Computed values

Within r2SCAN+D3(BJ), a neutral Bi vacancy in Sc5Si2Bi [Fmmm] (32-atom cell) is found to have an average DOS within approximately ±0.4 eV of the Fermi level of 1.127 states/eV per atom.
Within hybrid DFT (HSE06), a neutral As-on-Sb antisite in In4As3Sb [P1] (32-atom cell, from the pure elements) (remark: doubtful: it includes the strain energy of another functional's geometry) is found to have a formation energy of -0.23 eV.
A neutral N monovacancy in Mn3AgN [P-4m2, no. 115] (30-site supercell) was studied in PBEsol+DMFT, where its largest long-lived d-shell local moment in the paramagnetic state equals 3.765 Bohr magnetons and its largest instantaneous d-shell magnetic moment equals 3.876 Bohr magnetons.
Within DFT-PBEsol, ScInSi2O7 [C2, no. 5] is found to have a mean electronic dielectric constant ε∞ of 3.546 and a n∞ (orientational average) of 1.883.
Within DFT (r2SCAN), the neutral Y self-interstitial in Y4InS2 [P2_1/m, no. 11] (28-site supercell) is found to have an average DOS within approximately ±0.4 eV of the Fermi level of 0.595 states/eV per atom.
Within BEEF-vdW, substitutional Nb on the Zr site in Sc3ZrSn2N2 [P3m1, no. 156] (substitution level 1/4) is found to have an average DOS within approximately ±0.4 eV of the Fermi level of 0.396 states/eV per atom.
Ru4CoIr7 [C2] was studied in DFT (r2SCAN) (remark: doubtful: a missing or small moment may come from starting with too little spin, or none), where its E_f equals 0.01 eV/atom.
A neutral Se monovacancy in Pd8Zn2Se [P4/mmm, no. 123] (44 atoms per supercell, pure elements as reference) was studied in PET-MAD-S 1.6 (machine-learned potential), where its formation energy equals 2.40 eV.